Calculated properties

Task: estimate the MS-B86bl result for Ti2Ru6C (Fm-3m).
Answer: formation enthalpy -0.3 eV atom⁻¹

Task: estimate the r²SCAN+D3(BJ) result for a Ta-on-In substitution (7-fold site) in Pd₃In₇ (Im3̄m) (1-in-28 replacement).
Answer: substitution energy 2.3 eV

Task: estimate the GGA-PBEsol result for In₅GaAs₂Sb₄ (C2).
Answer: atomic volume 31 Å3/atom

Q: What does CHGNet 0.3.0 (machine-learned potential) give for Pd₄Co₃CuO₈ (R3̄m)?
A: The Debye temperature Θ_D from the average sound velocity is 284.9 K.

Task: estimate the HSE06 hybrid DFT result for CaGa2B2O7 (R-3c).
Answer: calculated band gap E_g 5.8 eV

Q: What does r²SCAN+D3(BJ)-ATM+SOC give for the (100) InGa₂P₃ surface (C2) (11.8 Å thick film)?
A: The electron affinity is 3.9 eV.

Task: estimate the N12 result for Sn2Si7C (R3m).
Answer: near-Fermi-level density of states (DOS, window half-width ≈ 0.4 eV) 0.110 states/eV per atom

Task: estimate the SevenNet-l3i5 (machine-learned potential) result for the (010) TlHfS₂F surface (P2₁/m) (7.3 Å thick film).
Answer: surface energy γ 0.3 J m⁻²